DFT results

| compound | space group | case | theory | remark | result |
|---|---|---|---|---|---|
| amorphous In-Ga-Zn oxide (In:Ga:Zn = 1:1:2) | - | Zn atom (neighbours O at 1.95, 2.00 and 2.03 Å; H at 1.69 Å; nearest metal In at 2.85 Å; 1.69 Å from the defect) at interstitial H (charge -1; as H on metal; nearest metals Zn at 1.7 Å, In at 1.9 Å, Ga at 2.9 Å, Zn at 3.4 Å and Zn at 3.5 Å) | LAK on r2SCAN geometries | such values missed their lab check; a learned potential made the glass; usually not the lowest form at this charge | quadrupole coupling C_Q of ⁶⁷Zn 21.9 MHz; field-gradient asymmetry η 0.48 |
| wurtzite Al0.75Sc0.25N containing 8.33 at.% lanthanum relative to total cations | - | (0001) film at -2% biaxial strain, one quasi-random Al32Sc12La4N48 cell, single domain | r2SCAN+rVV10 | this method missed its lab check | piezoelectric constant d33,f of a clamped film (along its normal) 7.26 pm/V |
| near-interface regular In–O bond, a-Al2O3 on a-InGaZnO4 | - | 2.0 Å into the amorphous InGaZnO4 from interface 1, total charge 0, reaction: In-O + H2O → In-OH + H-O | r2SCAN + transition-state theory with a kT/h prefactor | one path at one site in one model; the bonds that change differ from those named; not checked against measurements | log10 of the zero-point-corrected forward rate per second (at 125 °C) 9.7; log10 of the zero-point-corrected forward rate per second (at 400 °C) 11.2; log10 of the zero-point-corrected reverse rate per second (at 125 °C) 7.7; log10 of the zero-point-corrected reverse rate per second (at 400 °C) 10.0 |
| rutile TiO2 supercell (16 formula units) with 1 Al and 1 Ta substituting for Ti atoms | - | lowest arrangement found, stress-free, space group Fmmm, the ideal rutile cell's axes a ≤ b, single domain at 0 K and fixed strain | DFT-LDA | the same calculation in r2SCAN+rVV10 missed its lab check; functionals disagree over twofold along one direction; undoped rutile TiO2 comes out much too soft | lowest principal static permittivity 145; middle principal static permittivity 166; highest principal static permittivity 221 |
| reaction SiI* + H* → HI* + Si* on Si-terminated hexagonal MoSi2(10-11) | - | - | RPBE//rev-vdW-DF2 | not checked against measurements | reaction energy (each species adsorbed separately) 1.27 eV |
| reaction BF2(NH2)(g) → BF2(g) + NH2(g) | - | - | B2GP-PLYP-D3(BJ)//ωB97X-D3(BJ) | not checked against measurements | bond dissociation energy at 0 K 5.76 eV |
| CH3CHCO adsorbed on Co(0001) | - | - | rev-vdW-DF2 | this method missed its lab check | adsorption energy (negative if bound) -1.63 eV; formation energy (against CH4(g), H2O(g) and H2(g)) 2.89 eV |
| NbF5 + (CH3)2NNH2 → Nb(CH3N(CH3)NH)F4 + HF (protonolysis, gas phase) | - | - | PBE0-D3(BJ)//ωB97X-D3(BJ) | the same calculation in ωB97M-V missed its lab check on transition metals' reaction enthalpies | reaction enthalpy at 298 K 8.4 kJ/mol |
| isolated Fe⁰–Pd⁰ atom pair | - | lowest electronic state found, positive if the Pd end is positive | scalar-relativistic r2SCAN | - | dipole moment (0.3 Å apart) 0.50 D; dipole moment (0.35 Å apart) 1.98 D; dipole moment (0.4 Å apart) 1.97 D; dipole moment (0.45 Å apart) 2.25 D; dipole moment (0.5 Å apart) 3.27 D; dipole moment (0.6 Å apart) -0.50 D |
| amorphous InGaZnO4 cooled from the melt at 270 K/ps | - | O atom (bonded to 1 In, 1 Ga and 2 Zn; to 1 Ga and 2 Zn without the defect; 2.69 Å from the defect) at interstitial H (charge -1; as H on metal; nearest metals Zn at 1.6 Å, In at 1.9 Å, Zn at 2.9 Å, In at 3.1 Å and Ga at 3.2 Å) | r2SCAN meta-GGA | not checked against measurements; a learned potential made the glass; usually not the lowest form at this charge; without the cell's charged background, about 0.2 eV higher per unit of positive charge; with the core hole its sign may differ | initial-state O 1s binding-energy shift (relative to its element's mean in the defect-free film) -0.31 eV; initial-state O 1s binding-energy shift (relative to the same atom without the defect) -0.33 eV |
| interstitially O-doped asymmetric Σ75 52.2° (3 -4 0)/(2 -11 10) GB of CsCl-type RuAl | - | site ranked 3 of 127 from the most stable by a learned potential, 0.75 solute atoms per nm² | DFT (PBEsol) | not checked against measurements | segregation energy from its most stable site in bulk RuAl (negative if bound) -1.77 eV |
| isolated Ar⁰–Pt⁰ atom pair | - | lowest electronic state found, head-on collision, by centre-of-mass energy | scalar-relativistic CCSD(T) | not checked against measurements | distance of closest approach (at 300 eV) 0.847 Å; distance of closest approach (at 1000 eV) 0.614 Å; distance of closest approach (at 3000 eV) 0.4326 Å |
| pristine Si-terminated (001) surface of ThSi2-type LaSi2 | - | cut with its top layer 1.09 Å above the next (Si) layer, primitive surface cell | r2SCAN meta-GGA | - | relaxation of the top interlayer spacing (negative if it contracts) 12.4 % |
| polar o-phase (Pca21) Hf0.5Zr0.5O2 (101) film with 7 layers of metal ions and vacuum on both sides | - | polar axis c, Hf and Zr in alternate planes, bare | PBEsol on r2SCAN+rVV10 geometries | not checked against measurements; includes the effect of the field from its faces' net charge | excess energy per surface area (mean of both faces, relative to the crystal) 1.810 J/m²; energy relative to the bulk monoclinic (P21/c) phase 649.2 meV per cation |
| bixbyite In2O3 | Ia-3 | Mg on In's site next to a vacancy of In, charge 0, spin 1, on the In site with 6 O at a mean 2.18 Å and the In site with 6 O at a mean 2.19 Å, about C1 symmetry, nucleus: O with 1 O at 1.21 Å, with the most spin | HSE06 hybrid DFT | - | net p spin on the atom (in its PAW sphere) 0.791 electrons |
| amorphous indium gallium zinc oxide with an atomic ratio of In:Ga:Zn = 1:3:2 | - | O atom (bonded to 2 Ga and 1 Zn; 3.02 Å from the defect) at an O vacancy holding two H (charge +2; as one H on metal and a hydroxyl; the missing O was bonded to 2 Ga and 1 Zn; nearest metals Ga at 1.9 Å, Ga at 2.0 Å, Zn at 2.9 Å, Ga at 3.3 Å and Ga at 3.3 Å) | LAK on r2SCAN geometries | such values missed their lab check; a learned potential made the glass | quadrupole coupling C_Q of ¹⁷O 4.93 MHz |
| GaN(0001) surface with 3/4 ML OH and 1/4 ML H2O atop Ga, after substitution of Cl for 5.7 OH per nm² | - | reaction OH(surface) + HCl(g) → Cl(surface) + H2O(g), 1.05 nm² cell | rev-vdW-DF2//r2SCAN+rVV10 | not checked against measurements; a rebuilt layer, which a real surface needn't reach; the polar slab has an unscreened field; the starting surface has a lower form | mean reaction energy (from zero up to this coverage) -0.42 eV; mean reaction energy (from 2.9 per nm² up to this coverage) -0.31 eV |
| zinc-blende CdS | - | S-site Sb | HSE06 hybrid DFT | not checked against measurements | zero phonon line (electron capture at charge 0) 0.83 eV; relaxation energy (electron capture at charge 0) 0.44 eV; mean phonon energy (electron capture at charge 0) 23 meV; lower bound on the Huang Rhys factor (electron capture at charge 0) 18.9; classical barrier to nonradiative capture (electron capture at charge 0) 0.09 eV; emission peak if radiative (electron capture at charge 0) 0.39 eV |
| manganese atom replacing zirconium in a free-standing 1T-ZrSe2 monolayer | - | - | rev-vdW-DF2 | such values missed their lab check | transition level above valence band (0/-1) 0.49 eV; transition level below conduction band (0/-1) -0.03 eV; transition level relative to the vacuum level (0/-1) -5.27 eV; transition level above valence band (-1/-2) 0.85 eV; transition level below conduction band (-1/-2) -0.40 eV; transition level relative to the vacuum level (-1/-2) -4.91 eV |
| amorphous indium gallium zinc oxide with an atomic ratio of In:Ga:Zn = 3:1:2 | - | O atom (bonded to 1 In, 1 Ga and 2 Zn; 2.82 Å from the defect) at interstitial H (charge -1; as H on metal; nearest metals Zn at 1.7 Å, Ga at 1.8 Å, In at 2.6 Å, Ga at 3.2 Å and Zn at 3.2 Å) | HSE06 on r2SCAN geometries | such values missed their lab check; a learned potential made the glass; usually not the lowest form at this charge; the sign means little, as η is near 1 | quadrupole coupling C_Q of ¹⁷O -2.67 MHz |
| cubic SiC | F-43m | Al_C at the (111) extrinsic stacking fault, charge -1 | HSE06 on r2SCAN geometries | not checked against measurements | segregation energy (on the site nearest the fault plane, negative if bound, from the side of the polar fault on which the guest's energy is lower) 0.175 eV; segregation energy (on the lowest site near the fault, negative if bound, from the side of the polar fault on which the guest's energy is lower) -0.002 eV |
| Ba-substituted perovskite SrTiO3 (3 Ba on Sr sites per 4 formula units) | - | lowest arrangement found, (001) film clamped to the lattice of SrVO3, space group P4mm, pseudocubic axes a ≤ b | DFT-LDA | the same calculation in PBEsol on the r2SCAN+rVV10 structure missed its lab check; functionals give different forms of the perovskite cell; for one orientation of the dopants | optical permittivity along a 6.18; optical permittivity along b 6.18; optical permittivity along c 5.22 |
| wurtzite AlN with Mg on 12.5% of the cation sites and Ge on 12.5% of the cation sites | - | stress-free, one quasi-random Al36Mg6Ge6N48 cell, single domain | HSE06 hybrid DFT | not checked against measurements | piezoelectric constant e33 1.42 C/m²; piezoelectric constant e31 -0.57 C/m²; piezoelectric constant e15 -0.33 C/m²; piezoelectric constant e31,f of a clamped film -0.99 C/m² |
| the gas-phase ion-pair formation e⁻ + Se(CF3)2 → Se(CF3)⁻ + CF3⁺ + e⁻ | - | - | PBE0-D3(BJ)//ωB97X-D3(BJ) | not checked against measurements | thermochemical threshold energy at 0 K 8.82 eV |